DFT results

- TaB2 [P6/mmm], C migration by the interstitial mechanism: RPBE on rescaled r2SCAN geometries (remark: not checked against measurements; the real crystal is probably full of vacancies, unlike this ideal one) migration energy Em within the (001) plane excluding ZPE 0.62 eV, diffusion barrier in the (001) plane with r2SCAN zero-point correction 0.58 eV
- clean Ge(001)-2×1, reaction SnH4(g) → SnH3* + H* (dissociative adsorption) at the two atoms of one dimer (bare Ge and bare Ge), 2.56 nm² cell: HSE06-D3(BJ)//r2SCAN+rVV10 (remark: r2SCAN+rVV10 missed its lab check on barriers; a barrierless path may exist) barrier height referenced to the adsorbed state 0.21 eV, energy of the transition state above the separated reactants -0.41 eV, reverse activation energy 1.59 eV
- F interstitial near the amorphous HfO2/amorphous InGaZn4O7 interface, 4.6 Å deep in the amorphous HfO2 measured from interface #1, number of Hf bonds 2 for charge +1 e and 3 for charge -1 e: TASK (remark: one site in one model; a metastable level in HSE06; includes a wider rearrangement of the stack; involves a charge at which the stack's own anions bond to each other; its depth differs with its charge; the same calculation in HSE06 missed its lab check) ε(+1/0) − E_VBM, a-InGaZn4O7 0.52 eV
- a-InGaZnO (In:Ga:Zn = 1:4:1), Ga atom (with a share of the trapped electrons; neighbours O at 1.85, 1.86 and 1.89 Å; nearest metal In at 2.53 Å; 3.61 Å from the defect) at interstitial H (charge -1; as a hydroxyl; nearest metals Ga at 2.5 Å, Ga at 2.7 Å, In at 2.7 Å, In at 2.7 Å and Zn at 2.8 Å): LAK on r2SCAN geometries (remark: such values missed their lab check; a learned potential made the glass; metals trap two of the electrons, and in HSE06 such forms are almost never as stable as charge +1; includes a lasting rearrangement of the glass) ⁷¹Ga quadrupole coupling C_Q (eQV_zz/h) -11.2 MHz, η (EFG) 0.68
- Sb atom dissolved interstitially in amorphous W36Si14N50, largest interstitial voids as initial sites, relaxed, arithmetic mean over sites: PBEsol on r2SCAN geometries (remark: the same calculation in r2SCAN missed its lab check; a learned potential made the glass; some hops end in hardly any well; other atoms move most in some hops; the glass settled further at some sites; single hops understate the barrier to diffusion) smallest single-jump activation barrier 1.99 eV, dissolution energy at the saddle point of the lowest-barrier hop, relative to bulk Sb 2.88 eV
- interstitial F in the subsurface of Si-terminated PtSi(011), axis convention b < a < c, θ(F) = 1.3 nm⁻², preferred site between 2.37 and 4.73 Å deep: RPBE on rescaled rev-vdW-DF2 geometries (remark: the same calculation in rev-vdW-DF2 missed its lab check on pure metals) absorption energy E_abs of F referenced to HF(g) − 1/2 H2(g) (negative when exothermic) 2.37 eV, relative energy (on-surface fluorine taken as zero) 4.02 eV
- bare Ti(0001), ordered monolayer of the thiol C4H10S (R-SH → RS* + ½ H2, R = butyl), 3.85 molecules per nm², 2 per cell: r2SCAN+rVV10 on rev-vdW-DF2 geometries (remark: this kind of calculation missed its lab check; r2SCAN+rVV10's magnetism here may be an artefact; such changes were mostly too negative; without spin, though the layer may be magnetic) work function change upon coating -1.87 eV
- stepped 4H-SiC(0001) surface with bilayer steps, H-terminated except at the reaction site, reaction CH3* + H* → CH4(g) (recombinative desorption) at an atom of a step's edge and a top atom bonded to it (C-CH3 and Si-H), surface supercell of 2.62 nm²: r2SCAN+rVV10 ZPE contribution to the reaction energy, taken to the separated products -0.08 eV
- aqueous cleavage of the Si-C bond of Si(OH)2-CH2 in the ring Si(OH)2CH2(SiH2CH2) (a cluster model of SiC or SiCO) by F⁻, with 3 extra explicit water molecules and 1 M etchant, via an associative route: ωB97M-V/SMD//B3LYP-D4 (remark: this method missed its lab check) Gibbs free energy of association of the separated reactants into the reactant complex at 25 °C 18.8 kJ/mol, first transition-state free energy referenced to the reactants at infinite separation (silicon–fluorine bond formation, 25 °C) 49.0 kJ/mol, Gibbs energy of the addition intermediate at 25 °C measured from the isolated reactants 40.8 kJ/mol, ΔG‡(TS2) with respect to the separated reactants for Si–C scission with H transfer at 25 °C 67.9 kJ/mol, free energy of the product complex with respect to the isolated reactants at 25 °C -131.8 kJ/mol
- HfZrO4 [Pc, #7], Ti atom occupying a Hf lattice site, net spin moment: 1 μB for charge +1, 0 μB for charge 0: DD-r2SCAN + one-dimensional multiphonon theory with HSE06 coupling (remark: the same atoms are lower as another defect; the host also self-traps holes; from an extrapolated curve; near or past the s-wave limit, so it only shows fast capture; such values missed their lab check badly, and real capture can be far faster) direct nonradiative multiphonon hole capture cross section at T = 300 K, initial charge state 0 3.1e-14 cm²
- RuO2 [P42/mnm], interstitial C, most stable site, C next to 4 O, C taken from diamond: r2SCAN meta-GGA (remark: not checked against measurements; run without spin, though r2SCAN would give the crystal moments) heat of solution without zero-point correction 2.56 eV
- GaAs, As monovacancy paired with a Zn atom occupying a Ga lattice site, net magnetization 1 μB (q = +1), 0 μB (q = 0), metastable geometry for q = 0: r2SCAN meta-GGA (remark: one charge is never the lowest (negative U); one charge would lose its carrier to a band) mass-weighted atomic displacement between the relaxed +1 and 0 charge states 8.87 amu^½ Å, largest atomic displacement between the +1 and 0 charge states 0.78 Å
- antipolar Pbca-Hf0.5Zr0.5O2 with 3.12% of the host cations replaced by strontium and 1.56% of the oxygen sites left vacant to compensate, lattice-matched to the polar phase's (001) plane under +3% biaxial strain, own minimum-energy orientation, cation disorder from a single Zr16Hf15SrO63 SQS: DFT-LDA (remark: not checked against measurements) film energy relative to the polar orthorhombic phase (Pca2_1) film -38.3 meV per formula unit
- bilayer of WSiGeN4 (N-Si-N-W-N-Ge-N from the bottom) on WSi2N4 in AbBcBbA CaAbAaC stacking, anion positions in capital letters, lowest plane first, strained to remove the lattice mismatch: HSE06-D3(BJ) on r2SCAN+rVV10 geometries (remark: not checked against measurements) change in electrostatic potential from the bottom vacuum to the top vacuum -697.2 mV
- a-InGaZnO (In:Ga:Zn = 3:2:1), O atom (bonded to 1 In, 1 Ga and 2 Zn at 1.87 to 2.10 Å), non-defective cell, melt-quench realization 8: r2SCAN with semicore states (remark: such values missed their lab check; a learned potential made the glass) ¹⁷O quadrupole coupling constant (C_Q) 1.41 MHz
- bare m-HfO2(-111) surface, N atom (bonded to 2 C and Sn, and to Hf of the surface; one of 2 alike) of intact adsorbed Sn(NMe2)4, at a coverage of 0.76/nm²: PBEsol ΔSCF on r2SCAN+rVV10 geometries (remark: its lab check passed, but had no case like this) binding energy Eb of the nitrogen 1s level with respect to the vacuum level of the surface without adsorbates (calibrated to one measured line) 403.34 eV
- second transition state in the aqueous cleavage of the Si-O bond of Si(OH)3-OB(OH)3⁻ (a cluster model of borosilicate glass) by HF with HCl, 3 further explicit waters, etchant at 1 mol/L, its parts already together, associative path; at this point: H transfer: B3LYP-D4/C-PCM d(Si–O) for the bond to the leaving group 1.646 Å, magnitude of the unstable-mode frequency 564 1/cm
- interstitial O near the interface of SiO2 on 4H-SiC(11-20), 1.7 Å into the 4H-SiC from interface 2, bonded to 3 Si at charge +2, bonded to 1 C + 1 Si at charge -2: HSE06 hybrid DFT (remark: one site in one model; a metastable level; includes a wider rearrangement of the stack; this method missed its lab check) vertical transition level for charge -1 to -2 above the VBM of 4H-SiC 3.49 eV, reorganization energy in the final charge state, q = -1 → -2 0.53 eV, vertical transition level for charge -2 to -1 above the VBM of 4H-SiC 2.34 eV, reorganization energy in the final charge state, q = -2 → -1 0.62 eV, ΔQ between the relaxed geometries of charge states -1 and -2 1.2 amu^½ Å
- hexagonal TaN [P-62m, #189], Be dissolved, element-rich limits at μi = μi(pure element) or where a vacancy formation energy reaches zero, other compounds neglected: r2SCAN meta-GGA (remark: not checked against measurements; may not be converged with the cell's size; this route is in doubt) activation energy for interstitial diffusion at equilibrium under Ta-rich conditions, referenced to the most stable site 3.80 eV, activation energy for interstitial diffusion at equilibrium under N-rich conditions, referenced to the most stable site 6.50 eV
- activated complex in the gas-phase protolytic reaction ZrCl4 + HN(CH3)2 → Zr(N(CH3)2)Cl3 + HCl, S = 0 pathway: ωB97X-D3(BJ) length of the forming H–Cl bond 1.31 Å, Mayer bond order of the incipient H···Cl bond 0.86
- La2Si2O7 in the amorphous state, reaction Si-O + H2 → Si-H + H-O of one molecule with one Si-O bond, one site chosen for a low-lying TS, bond length 1.63 Å, attacked Si neighbors: 4 O, leaving O neighbors: 1 Si + 2 La, angles to the bond: 99°, 124°: PBE0-D3(BJ) on r2SCAN+rVV10 geometries (remark: barely checked against measurements; a learned potential made the glass; other bonds change too; probably about 0.2 eV too low, to judge by coupled cluster on molecules; the search is unsure in glasses with a metal; the highest of 2 saddles; includes a lasting rearrangement of the glass; a higher saddle may lie on the way) ETS (vs. free gas + empty glass) 1.58 eV
- monoclinic InGaZnO4 [P2/m, #10], native O interstitial paired with a native O interstitial, cation-ordered structure, total magnetic moment 0 μB for q = +2 and 1 μB for q = +1, metastable configuration at q = +2: HISS (remark: one charge is never the lowest (negative U); the pair isn't bound at some charges; this method missed its lab check) (2+/+) defect level above the top of the valence band 0.68 eV, (2+/+) defect level below the bottom of the conduction band 3.36 eV
- BCl3 adsorbed on α-cristobalite SiO2(101) with 4.9 Si-H per nm², coverage 0.61 per nm², intact: ωB97M-V//r2SCAN+rVV10 (remark: not checked against measurements) binding energy to the surface (negative if bound) -0.36 eV
- bare 2×2 adatom–rest-atom reconstructed (111) face of Si, O atom (bonded to H and C) of intact adsorbed acetic acid, at a coverage of 0.65/nm²: HSE06 ΔSCF on r2SCAN+rVV10 geometries (remark: the real surface's full reconstruction is left out; at best metastable, as a reacted form is lower; a bond of the surface opens) binding energy Eb of the oxygen 1s level with respect to the vacuum level of the surface without adsorbates (calibrated to one measured line) 537.65 eV